First-principles data

Compound, System, Method, Remark, Bond angle P-O-In [degrees]
zinc-blende InP, "O interstitial, charge 0, C1 but nearly Cs symmetry, atom: the defect's O, with 1 P and 1 In as neighbours", r2SCAN, "the defect has a further local mode, which wasn't calculated", 141